DFT results

freestanding (0001)-oriented film of wurtzite AlN (P63mc, 6 cation layers thick), cell: 2×2, cell area: 33 Å², adsorbates per cell: 4 × (Cl⁻ on positive face + H⁺ on negative face) by r2SCAN+rVV10 (remark: not checked against measurements; includes the effect of the field from its faces' net charge) => surface excess stress per side of the slab, parallel to the 6.20 Å cell axis (negative if compressive) 0.74 N/m, surface excess stress per side of the slab, at right angles to the 6.20 Å cell axis (negative if compressive) 0.74 N/m, per-face excess shear stress magnitude along the 6.20 Å cell vector 0.00 N/m